When Ir growth on Ir(211) by thermal ALD with alternating (EtCp)Ir(cod) and H2O pulses (doses: 10 Pa for 2 s then 100 Pa for 10 s, with 5 s purges, cod: 1,5-cyclooctadiene) is calculated with a mean-field microkinetic model on rev-vdW-DF2 (worse than guessing on published processes) (remark: this model missed its lab check; every site acts as a step edge in the model; the precursor already loosens a ligand as it lands; the model has no sink for the precursor's carbon, so any that stays limits growth; self-limited growth), the net GPC (Ir, 400 °C) is 1.4 atoms/nm².